Calculated properties

| formula | symmetry | system | method | remark | result | measured |
|---|---|---|---|---|---|---|
| hexagonal CN5Nb4Ta2 | P-6m2, hexagonal | N-site Sb (site 1 of 3), 1 out of 20 | r²SCAN | - | energy of substitution 9.9 eV | - |
| monoclinic As2GaSe3Y6 | C2/m, monoclinic | neutral Ga-on-Se antisite (site 1 of 2), 36-atom host supercell | PBEsol | doubtful: it relaxed to a cell whose proportions differ from the given one's by over 8% | electronic DOS in a window of about ±0.4 eV centered on the Fermi energy 0.328 states/eV per atom | - |
| monoclinic CuScSrTe3 | P21/m, monoclinic | - | r²SCAN | - | cell volume per atom 29 Å³/atom | - |
| trigonal NbSe5Te3W3 | P3m1, trigonal | Se-site Br (site 3 of 5), 1 out of 15 | HSE06 | doubtful: it includes the strain energy of another functional's geometry | energy of substitution 1.8 eV | - |
| Nb2TiSe6 | - | Cl substituting for Se (next to 1 Nb and 2 Ti) in a sheet, 1 in 18 | HSE06 | - | electronic DOS in a window of about ±0.4 eV centered on the Fermi energy 0.232 states/eV per atom | - |
| rhombohedral Bi4MgRh2 | R-3m, rhombohedral | Mg-site Ag, 1 out of 4 | SevenNet-0 (machine-learned potential) | - | energy of substitution 0.7 eV | - |
| trigonal As2Cu2LaSr | P-3m1, trigonal | (11-20) surface plane, 4.2-Å-thick slab | r²SCAN | - | electronic DOS in a window of about ±0.2 eV centered on the Fermi energy 0.802 states/eV per atom | - |
| monoclinic Sn2Ti5 | C2/m, monoclinic | Ti-site Sc (site 1 of 3), 1 out of 20 | r²SCAN | - | electronic DOS in a window of about ±0.4 eV centered on the Fermi energy 0.989 states/eV per atom | - |
| SrCu | R-3m | (11-20) surface, 4.3 Å film | PET-MAD-S 1.6 (machine-learned potential) | - | surface formation energy 0.7 J m-2 | - |
| orthorhombic CaIn2Ir | Cmcm, orthorhombic | (001) surface plane, 8.0-Å-thick slab | PET-MAD-S 1.6 (machine-learned potential) | - | surface formation energy 1.0 J m-2 | - |
| monoclinic Ca2Ni3O8 | C2/m, monoclinic | (110) surface plane, 5.0-Å-thick slab | r2SCAN+rVV10 | - | electron affinity χ 4.9 eV | - |
| tetragonal GeNiPd | P4/nmm, tetragonal | - | PBEsol | - | lattice constant a 3.583 Å; unit-cell parameter c 6.211 Å | a = 3.595, c = 6.272 Å (PbFCl type, X-ray diffraction) |
| L12 Pt3Ag | Pm-3m | - | r2SCAN+SOC | - | electronic DOS in a window of about ±0.4 eV centered on the Fermi energy 0.868 states/eV per atom | - |
| BiO6Pb2Ru | - | slab model of the (001) surface, with a thickness of about 8 Å, orientation given in the ordered crystal's own axes | r²SCAN | not the ground state | magnetization M 0.3 Bohr magnetons per atom | - |
| trigonal Al5InP4Sb2 | P3m1, trigonal | Al-site Ga (site 1 of 5), 1 out of 15 | PBEsol | - | electronic DOS in a window of about ±0.4 eV centered on the Fermi energy 0.129 states/eV per atom | - |
| Mo2GaC MAX phase | P63/mmc | B substituting for C, 1 in 8 | PBEsol | - | energy of substitution -0.4 eV | - |
| CaZrNi2Sb2 | R3m | (11-20) surface, 4.3 Å film | LDA | - | VBM depth below vacuum 3.7 eV | - |
| tetragonal AgAl8Y2 | P4/mmm, tetragonal | neutral missing Al atom (site 1 of 3), pure-element reservoirs, 33-atom supercell | PET-OMat-S (machine-learned potential) | - | formation energy E_f 1.2 eV | - |
| hexagonal Co2GeMn2Si | P-6m2, hexagonal | (11-20) surface plane, 7.9-Å-thick slab | vdW-DF2 | doubtful: it includes the strain energy of another functional's geometry | surface formation energy 1.1 J m-2 | - |
| rhombohedral Al4NiPt2 | R-3m, rhombohedral | (10-10) surface plane, 4.8-Å-thick slab | HSE06 | - | computed bandgap energy 0.0 eV | - |
| Mn2CoNi | I-4m2 | (100) surface, 7.0 Å film | HSE06 | - | computed bandgap energy 0.0 eV | - |
| tetragonal MgMnPd6 | I4mm, tetragonal | (100) surface plane, 9.7-Å-thick slab | v2-sregTM | - | magnetization M 0.6 Bohr magnetons per atom | - |
| rhombohedral O12Sc6Te | R-3, rhombohedral | (10-11) surface plane, 11.8-Å-thick slab | HSE06 | - | surface formation energy 1.5 J m-2 | - |
| trigonal As8Ga9N | P31m, trigonal | neutral missing Ga atom (site 3 of 4), pure-element reservoirs, 36-atom supercell | r²SCAN | doubtful | formation energy E_f 3.5 eV | - |